Calculated properties

crystal	space group	system	method	E_f [eV]
orthorhombic W4GeSi7	Amm2, no. 38	neutral W vacancy (next to 3 Ge and 7 Si), 36-atom cell, from the pure elements	PET-MAD-S 1.6 (machine-learned potential)	2.78